Formula; Space group; Case; Method; Remark; Result
pseudomorphic Zn film on V(110); -; 2 monolayers; r²SCAN+rVV10; the slab's magnetism may be an artefact; "work function, φ 4.76 eV; shortest adlayer–V(substrate) interatomic distance, first adlayer 2.64 Å; Bader charge q per atom, first atomic layer -0.25 e; unsigned Hirshfeld spin moment per atom in the outermost layer 0.00 Bohr magnetons"
adsorbed PF3 on the (111) surface of rhodium; -; slab cell with a surface area of 1.01 nm²; rev-vdW-DF2; -; "work function for an areal density of 4.0 adsorbates per nm² 5.62 eV; mean Bader charge per adsorbate at 4.0 per nm² 0.10 e; work function for an areal density of 5.0 adsorbates per nm² 5.68 eV; mean Bader charge per adsorbate at 5.0 per nm² 0.08 e; work function for an areal density of 6.0 adsorbates per nm² 5.71 eV; mean Bader charge per adsorbate at 6.0 per nm² 0.08 e"
Al adatom layer on the (10-15) face of ruthenium; -; slab cell with a surface area of 1.35 nm²; rev-vdW-DF2; -; "work function for an areal density of 11.8 adsorbates per nm² 4.49 eV; mean Bader charge per adsorbate at 11.8 per nm² 0.93 e; work function for an areal density of 14.8 adsorbates per nm² 4.53 eV; mean Bader charge per adsorbate at 14.8 per nm² 0.87 e; work function for an areal density of 17.7 adsorbates per nm² 4.53 eV; mean Bader charge per adsorbate at 17.7 per nm² 0.75 e"
Zn adatom layer on the (0001) face of cobalt; -; slab cell with a surface area of 0.85 nm²; rev-vdW-DF2; lies above a mixture of thinner and denser layers in rev-vdW-DF2; "work function for an areal density of 4.7 adsorbates per nm² 4.53 eV; mean Bader charge per adsorbate at 4.7 per nm² 0.10 e; work function for an areal density of 7.1 adsorbates per nm² 4.53 eV; mean Bader charge per adsorbate at 7.1 per nm² 0.08 e; work function for an areal density of 9.4 adsorbates per nm² 4.57 eV; mean Bader charge per adsorbate at 9.4 per nm² 0.07 e"
I adsorbed on clean Ir(111), coverage 5.2 nm⁻²; -; 0.76 nm² slab cell; rev-vdW-DF2//r²SCAN+rVV10; r2SCAN+rVV10 missed its lab check on level shifts; "E_vac − E_F 4.12 eV; work function change upon surface modification -1.65 eV"
NO(ads) layer on hex-MoSi2(10-11) (Si-term.); -; slab cell with a surface area of 1.07 nm²; rev-vdW-DF2; the surface itself rearranges; "work function for an areal density of 8.4 adsorbates per nm² 6.59 eV; mean Bader charge per adsorbate at 8.4 per nm² -1.83 e"
IrAl; No. 221; free-standing [110] nanowire (d = 0.8 nm), Al8Ir8 per period, 16 atoms in total; PBEsol on rescaled r²SCAN geometries; this method missed its lab check on elements' work functions; electron work function 4.52 eV
bare TiN(100) surface; -; full inhibitor layer of 1-octanethiol (bound by OctSH → C8H17S* + ½ H2), A = 1.78 nm², θ = 5.6 molecules nm⁻²; r²SCAN+rVV10; the layer may not be full; work function φ 3.75 eV
titanium disilicide (TiSi2); No. 70; unsupported (001) film with a thickness of 1.07 nm, made, thickness of 5 atomic layers, top surface covered by an ordered layer of adsorbed nitrogen at 5.1 atoms nm⁻², lattice parameters ordered a < b < c; RPBE on rescaled r²SCAN geometries; this method missed its lab check on elements' work functions; mean work function φ (upper and lower surfaces) 3.90 eV
nickel monosilicide (NiSi); No. 62; unsupported (100) film with a thickness of 0.77 nm, made, 12 atomic planes, both surfaces ending in Si 0.87 Å above the adjacent Ni plane as cut, ordered Cl overlayer adsorbed on the upper surface at a coverage of 5.4 atoms nm⁻²; PBEsol on rescaled r²SCAN geometries; this method missed its lab check on elements' work functions; mean work function φ (upper and lower surfaces) 4.76 eV
pseudomorphic Ta on bare θ-TaN(0001), ending in Ta; -; 2 monolayers; r²SCAN+rVV10; the slab's magnetism may be an artefact; "work function, φ 5.08 eV; nearest-neighbour distance between first-layer atoms and substrate Ta atoms 2.85 Å; Bader charge q per atom, first atomic layer 0.13 e; unsigned Hirshfeld spin moment per atom in the outermost layer 0.07 Bohr magnetons; first moment of the top layer's d-projected DOS relative to E_F 1.23 eV"
adsorbed CH3C on the (321) surface of molybdenum; -; slab cell with a surface area of 1.11 nm²; rev-vdW-DF2; -; "work function for an areal density of 0.9 adsorbates per nm² 4.22 eV; mean Bader charge per adsorbate at 0.9 per nm² -0.97 e; work function for an areal density of 2.7 adsorbates per nm² 3.87 eV; mean Bader charge per adsorbate at 2.7 per nm² -0.97 e; work function for an areal density of 4.5 adsorbates per nm² 3.67 eV; mean Bader charge per adsorbate at 4.5 per nm² -0.97 e"
C-covered NiSi2(111) surface with Si termination (atomic C adlayer); -; slab cell with a surface area of 1.15 nm²; rev-vdW-DF2; -; "work function for an areal density of 0.9 adsorbates per nm² 4.90 eV; mean Bader charge per adsorbate at 0.9 per nm² -1.91 e"
tantalum (Ta); No. 229; unsupported (110) film with a thickness of 3.98 nm, made, number of atomic layers N = 17; PBEsol on rescaled r²SCAN geometries; this method missed its lab check on elements' work functions; electron work function 4.83 eV
layer of H adatoms on the Si-terminated HfSi(210) surface (b < c < a setting); -; slab cell with a surface area of 1.07 nm²; rev-vdW-DF2; "the surface itself rearranges; at best metastable in rev-vdW-DF2"; "work function for an areal density of 23.4 adsorbates per nm² 4.92 eV; mean Bader charge per adsorbate at 23.4 per nm² -0.54 e"
S adsorbed on clean Ni(111), coverage 9.6 nm⁻²; -; 0.62 nm² slab cell; r²SCAN+rVV10; "a rebuilt layer, which a real surface needn't reach; its electronic state is in doubt; this method missed its lab check on level shifts"; "E_vac − E_F 5.02 eV; work function change upon surface modification 0.08 eV"
RuAl; Pm-3m; free-standing 3.13 nm thick (100) film, 21 atomic layers, both faces Al-terminated; RPBE on rescaled r²SCAN geometries; this method missed its lab check on elements' work functions; electron work function 3.13 eV
copper (Cu); No. 225; unsupported (111) film with a thickness of 3.1 nm, made, number of atomic layers N = 15; r²SCAN; this method missed its lab check on elements' work functions; electron work function 4.83 eV
nickel monoaluminide (NiAl); No. 221; unsupported (111) film with a thickness of 0.74 nm, made, 9 atomic layers, Al-terminated on both sides, ordered N adlayer of 7.1 atoms/nm² on the top surface; RPBE on rescaled r²SCAN geometries; this method missed its lab check on elements' work functions; mean work function φ (upper and lower surfaces) 4.21 eV
pseudomorphic Ir/ML-WSe2, where ML denotes a single layer of WSe2; -; 2 monolayers; r²SCAN+rVV10; -; "work function, φ 4.91 eV; nearest-neighbour distance between first-layer atoms and substrate Se atoms 2.46 Å; Bader charge q per atom, first atomic layer 0.05 e; unsigned Hirshfeld spin moment per atom in the outermost layer 1.13 Bohr magnetons; first moment of the top layer's d-projected DOS relative to E_F -2.04 eV"
NH/PtSi(011), Si-terminated (axes b < a < c); -; slab cell with a surface area of 1.58 nm²; rev-vdW-DF2; "the surface itself rearranges; at best metastable in rev-vdW-DF2; lies above a mixture of thinner and denser layers in rev-vdW-DF2; may be far too high, as forms that rebuild the surface were set aside"; "work function for an areal density of 12.7 adsorbates per nm² 4.24 eV; mean Bader charge per adsorbate at 12.7 per nm² -1.21 e"
cobalt disilicide (CoSi2); No. 225; unsupported (110) film with a thickness of 1.13 nm, made, 6 atomic planes, ordered array of 5 O adatoms per nm² on the upper surface; r²SCAN; this method missed its lab check on elements' work functions; mean work function φ (upper and lower surfaces) 5.20 eV
H adlayer on the Al-terminated θ-CuAl2(001) surface; -; slab cell with a surface area of 1.46 nm²; rev-vdW-DF2; -; "work function for an areal density of 21.9 adsorbates per nm² 5.85 eV; mean Bader charge per adsorbate at 21.9 per nm² -0.75 e"
niobium arsenide (NbAs); No. 109; free-standing [110] nanowire (d = 0.8 nm), Nb7As7 per period, 14 atoms in total; PBEsol on rescaled r²SCAN geometries; "this method missed its lab check on elements' work functions; partly reconstructed from the ideal cut"; electron work function 4.36 eV
pseudomorphic Ag on Pt(110); -; 3 monolayers; r²SCAN+rVV10; "the program warned about an electronic state; the slab's magnetism may be an artefact"; "work function, φ 4.18 eV; nearest-neighbour distance between first-layer atoms and substrate Pt atoms 2.82 Å; Bader charge q per atom, first atomic layer 0.16 e; unsigned Hirshfeld spin moment per atom in the outermost layer 0.00 Bohr magnetons; first moment of the top layer's d-projected DOS relative to E_F -4.33 eV"
coherent Co film on TiN(111) whose next N plane is entirely O; -; 1-ML overlayer; r²SCAN+rVV10; an idealized termination; "work function, φ 4.74 eV; nearest-neighbour distance between first-layer atoms and substrate O atoms 1.95 Å; Bader charge q per atom, first atomic layer 0.28 e; unsigned Hirshfeld spin moment per atom in the outermost layer 2.31 Bohr magnetons; first moment of the top layer's d-projected DOS relative to E_F -1.51 eV"
scandium trialuminide (Al3Sc); No. 221; free-standing [110] nanowire (d = 0.78 nm), Al12Sc4 per period, 16 atoms in total; r²SCAN; "this method missed its lab check on elements' work functions; magnetic here, unlike the bulk, perhaps spuriously"; electron work function 3.78 eV
pseudomorphic Zr on Mg(0001); -; 3 monolayers; r²SCAN+rVV10; -; "work function, φ 4.51 eV; nearest-neighbour distance between first-layer atoms and substrate Mg atoms 3.21 Å; unsigned Hirshfeld spin moment per atom in the outermost layer 0.00 Bohr magnetons; first moment of the top layer's d-projected DOS relative to E_F 1.48 eV"
dinickel silicide (Ni2Si); No. 62; free-standing [010] nanowire (d = 0.57 nm), Ni6Si3 per period, 9 atoms in total; r²SCAN; this method missed its lab check on elements' work functions; electron work function 4.55 eV
pseudomorphic Zn film on Pd(100); -; 3 monolayers; r²SCAN+rVV10; "the program warned about an electronic state; the slab's magnetism may be an artefact"; "work function, φ 4.36 eV; nearest-neighbour distance between first-layer atoms and substrate Pd atoms 2.58 Å; Bader charge q per atom, first atomic layer 0.30 e; unsigned Hirshfeld spin moment per atom in the outermost layer 0.00 Bohr magnetons"
tungsten carbide (WC); No. 187; free-standing [10-10] nanowire (d = 0.97 nm), W18C18 per period, 36 atoms in total; PBEsol on rescaled r²SCAN geometries; this method missed its lab check on elements' work functions; electron work function 4.42 eV
H-covered Al3Ti(110) surface with Al termination (atomic H adlayer); -; slab cell with a surface area of 1.4 nm²; rev-vdW-DF2; -; "work function for an areal density of 8.6 adsorbates per nm² 4.20 eV; mean Bader charge per adsorbate at 8.6 per nm² -0.80 e; work function for an areal density of 10.7 adsorbates per nm² 4.21 eV; mean Bader charge per adsorbate at 10.7 per nm² -0.80 e; work function for an areal density of 12.9 adsorbates per nm² 4.22 eV; mean Bader charge per adsorbate at 12.9 per nm² -0.78 e"